Computed values

Ba5SrZrO8 [Immm] by r²SCAN -> formation energy -3.0 eV/atom
MnGa2Se4 [I-4] by LDA -> formation energy -0.5 eV/atom
ordered In0.25Ga0.75As0.5P0.5 [Amm2, No. 38] by GGA-PBEsol -> formation energy -0.3 eV/atom
CdI2-type SiS2 [P-3m1, No. 164] by RPA@r2SCAN -> formation energy -0.8 eV/atom [experiment: SiS2 (Ibam): formation enthalpy -250.6 kJ/mol (298 K)]
Ta7Mo [Cmmm, No. 65] by PET-OMat-S (machine-learned potential) -> formation energy 0.0 eV/atom
orthorhombic BaNi2P4 by PET-OMat-S (machine-learned potential) (remark: doubtful) -> formation energy -0.7 eV/atom
ordered Ba0.5Sr0.5CdZn [P-3m1, No. 164] by WC -> formation energy -0.2 eV/atom
chalcopyrite MgSiP2 [I-42d] by LDA (remark: doubtful: it includes the strain energy of another functional's geometry) -> formation energy -0.4 eV/atom
TaHfMo2P4 [Pmm2] by PET-OMAD-S (machine-learned potential) -> formation energy -0.9 eV/atom
PtCu2In [P4/mmm, No. 123] by HSE06 (remark: doubtful: it includes the strain energy of another functional's geometry) -> formation energy -0.3 eV/atom
Cd5Al3 [P4/mmm, No. 123] by GGA-PBEsol -> formation energy 0.1 eV/atom
As2S3 [Pnma] by vdW-DF2 -> formation energy -0.2 eV/atom [experiment: As2S3 (α, orpiment, P21/c): formation enthalpy -85.8 kJ/mol, or -0.178 eV/atom (298.15 K)]
ordered Mg0.5Cd0.5SiS3 [R3, No. 146] by mBEEF -> formation energy -0.7 eV/atom
LaGaIn2O6 [R-3, No. 148] by r2SCAN+rVV10 (remark: doubtful: it includes the strain energy of another functional's geometry) -> formation energy -2.4 eV/atom
CsKZrF6 [P312] by PET-MAD-S 1.6 (machine-learned potential) -> formation energy -3.7 eV/atom
ScTi7 [P-6m2, No. 187] by PET-OMAD-S (machine-learned potential) -> formation energy 0.0 eV/atom
T′-La2PdO4 [I4/mmm] by vdW-DF2 -> formation energy -2.9 eV/atom
PbRe2O6 [P-31m, No. 162] by SOGGA (remark: doubtful) -> formation energy -1.3 eV/atom
La2SnSe [R-3m, No. 166] by GGA-PBEsol -> formation energy -1.4 eV/atom
VTaRh6 [P4/mmm, No. 123] by GGA-PBEsol -> formation energy -0.5 eV/atom
SnReS3Se [P3m1, No. 156] by r²SCAN (remark: doubtful: it includes the strain energy of another functional's geometry) -> formation energy -0.2 eV/atom
Ca2Pd4SiGeP2 [Amm2] by r²SCAN -> formation energy -0.9 eV/atom
TiNbRu3Al [Amm2, No. 38] by GGA-PBEsol -> formation energy -0.6 eV/atom
CaAuGa6 [P4/mmm, No. 123] by optB86b-vdW (remark: doubtful: it includes the strain energy of another functional's geometry) -> formation energy -0.3 eV/atom
Fe2AlB2 [Cmmm] by HSE06 -> formation energy -0.2 eV/atom
Ba2CdCu [R3m] by LDA (remark: doubtful: it includes the strain energy of another functional's geometry) -> formation energy -0.1 eV/atom
Cu2HgSnSe2Te2 [Fmm2, No. 42] by HSE06 (remark: doubtful: it includes the strain energy of another functional's geometry) -> formation energy -0.3 eV/atom
HgZnS2 [P3m1] by HSE06 -> formation energy -0.6 eV/atom
Fr2PdH6 [Fm-3m, No. 225] by PET-MAD-S 1.6 (machine-learned potential) -> formation energy -0.2 eV/atom
Ni2InF8 [C2/m, No. 12] by HSE06 (remark: not the ground state; doubtful: it includes the strain energy of another functional's geometry) -> formation energy -2.2 eV/atom
ordered In0.5Al0.5P0.75Sb0.25 [R3m, No. 160] by HSE06 -> formation energy -0.4 eV/atom
YInTe2 [Amm2, No. 38] by r²SCAN -> formation energy -1.1 eV/atom